rev-vdW-DF2 predicts that CrSi2 (space group Fddd) has a lowest optical phonon at the zone centre (negative if imaginary) of 179.8 cm⁻¹.